DFT results

rev-vdW-DF2 predicts that the band of the skeletal bend at CH bonded to two C and Zr (the lower in wavenumber of 2 such; 2 modes per cell) at the reacting site after the step O-SiMe3* + ZrCp(NMe2)3 → O-Zr(C5H5)(NMe2)2* + SiMe3(NMe2) (earlier: SiMe3(NMe2) binds at O-H and loses NMe2 as HNMe2) on α-cristobalite SiO2(101) slab bearing 4.9 single silanols (≡Si-OH) per square nanometer of surface (cell area 1.6 nm²) (remark: not checked against measurements; the product may have lower forms) has an absolute IR intensity A per cell (E-field perpendicular to the surface) of 0.3 km/mol.
transition-state theory with Eckart tunneling on ωB97M-V//ωB97X-D3(BJ) predicts that the gas-phase reaction MoH2Cp2 + SiCl(OSiH3)3 → MoHCp2Cl + SiH(OSiH3)3 (second reactant: a molecular model of a chloride; surface modeled: silica) (remark: not checked against measurements; another path may be far faster) has a log10(k_∞/cm³ molecule⁻¹ s⁻¹) at 100 °C of -37.1, a log10(k_∞/cm³ molecule⁻¹ s⁻¹) at 200 °C of -32.8, a log10(k_∞/cm³ molecule⁻¹ s⁻¹) at 300 °C of -29.9 and a log10(k_∞/cm³ molecule⁻¹ s⁻¹) at 400 °C of -27.9.
HSE06 ΔSCF on r²SCAN+rVV10 geometries predicts that a Hf atom (in Cl2Hf; bonded to 2 Cl, and to 3 O of the surface) of the adsorbed product of the step O-H* + O-HfCl3* → (O)2HfCl2* + HCl (earlier: HfCl4 binds at O-H and loses Cl as HCl) on hydroxylated monoclinic HfO2(001), with 7.6 bridging OH per nm² (coverage 0.95 per nm²) (remark: not checked against measurements; the product may have lower forms; less sure for a transition metal in a compound) has a Hf 4f7/2 core-level shift with respect to Hf bound to 4 Cl atoms in gaseous HfCl4 of -2.62 eV.
ωB97M-V//r²SCAN+rVV10 gives the reaction Zr* + NH3(g) → Zr(NH3)* at a top Zr atom (originally bonded to 6 F) on non-crystalline ZrF4 (1.39 nm² surface cell) (remark: not checked against measurements; one site of one small amorphous model) a ligand uptake energy (negative = exothermic) of -1.46 eV.
r²SCAN on r²SCAN+rVV10 geometries gives an O atom (bonded to C; one of 5 alike) of intact adsorbed Cr(CO)6 on clean NiSi(010) (Pnma setting, b the shortest axis) (coverage = 0.89/nm2) (remark: the thin slab distorts; the surface is metastable, as it has a lower form; at best metastable, as a reacted form is lower) a ground-state partial charge on O from Bader analysis of -1.15 e, a q_Bader(O) with the core hole (hole charge included) of -0.72 e, a gain in QTAIM electron population of the adsorbate due to the core hole (exaggerates the charge transfer) of 0.70 and an initial-state O 1s CLS range over like atoms (max − min) of 0.09 eV.
DFT-r2SCAN gives Ti hopping along the Cu/TiN coincidence interface (Cu(111) ∥ TiN(111), N-terminated) (4:3 supercell match, relative rotation 30°, with the strain (-2.4% and -2.4%) applied to TiN) (remark: this method missed its lab check; an idealized interface) an energy of substitutional Ti above the most favourable Ti configuration there of 0.00 eV and a relative stability of the Ti_Cu–V_Cu pair (energy above the most stable Ti state there) of 0.02 eV.
DFT-PBEsol predicts that the band of the antisymmetric Al-O stretch of OH bonded to three Al (mixed with the skeletal bend at Al bonded to six O; one mode per cell) at the reacting site after the step O-SiMe3* + AlMe3 → O-AlMe2* + SiMe4 (earlier: SiMe3(NMe2) binds at O-H and loses NMe2 as HNMe2) on hydroxylated α-Al2O3(0001), with 15.3 bridging OH per nm² (1.4 nm² cell) (remark: not checked against measurements; the product may have lower forms; less sure, as it couples to atoms that were held; rough, from few k-points) has an absolute IR intensity A per cell (E ∥ surface, both directions summed) of 240 km/mol.
HSE06 ΔSCF on r²SCAN geometries predicts that an O atom (neighbours Zn at 1.90 Å (which has 4 O), Zn at 1.92 Å (4 O), Zn at 1.96 Å (4 O), Zn at 2.34 Å (4 O); 2.35 Å from the defect) at an O vacancy (charge 0; the missing O was bonded to 1 Ga and 3 Zn; nearest metals Zn at 1.5 Å, Ga at 1.6 Å, Zn at 2.0 Å, Zn at 2.7 Å and Zn at 3.5 Å) in amorphous In-Ga-Zn oxide (In:Ga:Zn = 1:3:6) (remark: not checked against measurements; a learned potential made the glass) has a ΔE_B(O 1s) with respect to the pristine-film O average of -0.12 eV.
DFT-HSE06 predicts that H_i near the interfaces of the Hf0.5Zr0.5O2/SiO2/Si(001) stack (0.6 Å into amorphous SiO2 from interface 2, the first SiO2/Hf0.5Zr0.5O2 interface, bonded to 1 O at charge +1 and to 1 Hf at charge -1) (remark: one site in one model; the H stays a proton, with its electrons on the stack's own atoms; this method missed its lab check) has a one third of the trace of the 91Zr hyperfine tensor A, atom with the most spin, charge state 0 of -124.6 MHz.
DFT-r2SCAN gives P at the O position in β-Ga2O3 (space group C2/m, monoclinic) (on O bonded to 3 Ga at 1.87 Å on average, magnetization 1 μB per cell at charge +2 and 0 μB per cell at charge +1, not the lowest-energy form at charge +2) (remark: one charge is never the lowest (negative U); the host also self-traps holes; such barriers missed their lab check, and real ones can be far lower) a classical hole-capture energy barrier from the crossing of the configuration-coordinate curves, initial charge +1 of 0.07 eV.
PBEsol at r²SCAN's lattice gives La at the Zr position neighboring N at the O position in ordered Hf0.5Zr0.5O2 (space group Pc, monoclinic) (polar orthorhombic phase, Hf and Zr in alternate (001) planes, charge 0, at a 3-fold site of O, C1 symmetry, local vibrational mode: the only one, mainly a stretch of O-N) (remark: its lab check passed, but had no case like this; may lie within the host's longitudinal optical band) a harmonic frequency ω of 805 cm⁻¹.
transition-state theory on rev-vdW-DF2//r²SCAN+rVV10 gives the etch step *TaOCl + *Cl → TaOCl2(g) (the Ta is an adatom, and takes Cl from the terrace) on Ta(110) + 3.3 Cl nm⁻² (terrace) (1.23 nm² surface cell) (remark: not checked against measurements; a higher saddle may lie on the way; the products lie above the transition state) a log10 of the rate constant for crossing the barrier (in s⁻¹) at 25 °C of -1.2, a log10 of the rate constant for crossing the barrier (in s⁻¹) at 250 °C of 4.7 and a log10 of the rate constant for crossing the barrier (in s⁻¹) at 600 °C of 7.9.
DFT-r2SCAN predicts that SiC (space group P6_3mc, hexagonal) (6H, relaxed (pure) shear in the (0001)[2-1-10] system) has a relative change in shear-plane spacing at 1.4% shear strain of 0.0 %, a relative change in shear-plane spacing at 3.5% shear strain of 0.0 %, a relative change in shear-plane spacing at 7% shear strain of 0.1 %, a relative change in shear-plane spacing at 10.5% shear strain of 0.2 %, a relative change in shear-plane spacing at 14% shear strain of 0.4 % and a relative change in shear-plane spacing at 17.5% shear strain of 0.5 %.
r²SCAN with semicore states gives an In atom (bonded to 6 O at 2.05 to 2.28 Å) in amorphous oxide of In and Zn in the atomic ratio 2:1 (pristine, quenched model 6) (remark: such values missed their lab check, which had only other elements; a learned potential made the glass) a ¹¹⁵In nuclear quadrupole coupling constant (C_Q) of -248 MHz.
PW6B95-D3(BJ)//ωB97X-D3(BJ) gives the bimolecular gas-phase abstraction step SiCl3 + MoCl4 → SiCl4 + MoCl3 (remark: the same calculation in ωB97M-V missed its lab check on transition metals' reaction enthalpies) an enthalpy of reaction at 298 K of -111.0 kJ/mol.
harmonic transition-state theory on r²SCAN+rVV10//rev-vdW-DF2 gives the reaction Si2H6* → 2 SiH3* on Co/Si-terminated CoSi(100) precovered with 2.6 acac per nm² (1.56 nm² cell, acac: acetylacetonate) (remark: the same calculation in rev-vdW-DF2 missed its lab check on clean surfaces' barriers; the surface itself rearranges; the layer rearranges into a higher form than its reference, and a lower one may exist; it may split as it lands; the barrier may be too high, as the path starts above the reactants' lowest state; the slab's lower magnetic state isn't used) a log10(k_1/s⁻¹), forward step, T = 200 °C of -0.6, a log10(k_1/s⁻¹), forward step, T = 300 °C of 1.8 and a log10(k_1/s⁻¹), forward step, T = 400 °C of 3.5.
r²SCAN + T-matrix and Boltzmann transport predicts that Si at the Zr position in baddeleyite (ZrO2) (charge q = 0, with off-site relaxation of Si, n_def = 1×10²⁰ cm⁻³, avg. over directions) (remark: this method missed its lab check; the host's anharmonic force constants fit less well than usual) has a lattice thermal conductivity suppression (1 − κ_L/κ_L,0) at 300 K of 20 % and a 1/κ_defective − 1/κ_pristine at 300 K of 24 m K/kW.
ωB97M-V//ωB97X-D3(BJ) predicts that the reactant complex (RC) for the ligand-exchange reaction TiH2F2 + BH3 → TiH3F + BH2F in the gas phase (calculated as a singlet) (remark: not checked against measurements) has a relative enthalpy ΔH at 298 K (isolated reactants taken as zero) of -195.8 kJ/mol.
r²SCAN on HSE06 geometries predicts that Al at the In position neighboring N at the O position in c-In2O3 (charge +2, spin 1/2, on the In site with 6 O at a mean 2.19 Å, about C1 symmetry, nucleus: In with 5 O at 2.10 to 2.17 Å, 3.04 Å from the atom with the most spin) (remark: the isotropic part lacks core polarization) has a Fermi contact hyperfine parameter a of ¹¹⁵In of -23.6 MHz and a ¹¹⁵In dipolar hyperfine coupling T (A∥ = A_iso + 2T) of 4.10 MHz.
DFT-r2SCAN gives a Zn atom (bonded to 4 O; 3.97 Å from the defect) at an O vacancy (charge 0; the missing O was bonded to 2 Ga and 1 Zn; nearest metals Zn at 1.6 Å, Ga at 1.7 Å, Ga at 2.3 Å, Ga at 2.8 Å and Zn at 3.7 Å) in amorphous multicomponent oxide with In, Ga and Zn cations in a mole ratio of 1:2:1 (remark: such values missed their lab check; a learned potential made the glass) a ⁶⁷Zn quadrupolar coupling constant C_Q of 19.4 MHz and an asymmetry η_Q of the quadrupole coupling tensor of 0.64.
rev-vdW-DF2 gives the band of the skeletal bend at C bonded to O, Ru and two W (mixed with the symmetric Ru-C stretch of CH2 bonded to C and Ru; 2 modes per cell) at the reacting site after the step Ru(dmbd)(CO)3 → Ru(dmbd)(CO)2* + CO* (dmbd = 2,3-dimethylbutadiene) on W(110) with no preadsorbed species (cell area 1.1 nm²) (remark: such values missed their lab check in r2SCAN+rVV10; the product may have lower forms) a harmonic band position averaged over modes with intensities as weights of 364 cm⁻¹.
optB86b-vdW on r²SCAN geometries gives vacancy-assisted Ru migration in Mo3Al (space group Pm-3n, cubic) (substituting for Mo, as a complex with a vacant Mo site) (remark: not checked against measurements) a binding energy of the solute–vacancy pair (positive values mean binding) of 0.34 eV.
PBEsol ΔSCF on HSE06 geometries gives a Si atom (bonded to 3 C at 1.86 to 1.97 Å; 1.9 Å from the defect's centre; 6.4 Å into the 4H-SiC from the interface at the C face (000-1) of 4H-SiC) at a C vacancy (charge 0; 6.4 Å into the 4H-SiC from the interface at the Si face (0001) of 4H-SiC) in a stack of 4H-SiC/SiO2 heterostructure formed on the polar faces (remark: atoms' shifts narrowly missed their lab check; one small model of the interface; the frozen core made Si's shifts 12% too large in test molecules) a defect-induced shift in the Si 2p binding energy of the same atom of -0.42 eV, an initial-state Si 2p binding energy shift relative to the same atom in the defect-free structure of 0.08 eV and a final-state contribution to the Si 2p core-level shift relative to the same atom without the defect of -0.50 eV.
ωB97M-V/SMD//B3LYP-D4 predicts that silicon-germanium bond oxidation by an aqueous etchant of H2O2 plus NH3 in the SiH(GeH3)(OH)-GeH3 cluster used to model SiGe (extra explicit H2O: 3, etchant: 1 M and preassociated, oxidation: multistep) (remark: this method missed its lab check) has a Gibbs free energy of association of the separated reactants into the reactant complex at 25 °C of 20.5 kJ/mol, a ΔG_TS1 referenced to the separate reactants (Si–O bond making and H transfer, T = 25 °C) of 37.0 kJ/mol, a relative Gibbs energy of the intermediate adduct (25 °C, separated reactants taken as zero) of 29.1 kJ/mol, a ΔG(TS2) vs. separated reactants (Ge–O forming, Si–Ge and O–O breaking, H transfer, 25 °C) of 47.1 kJ/mol and a ΔG of the product complex vs. separated reactants (25 °C) of -431.9 kJ/mol.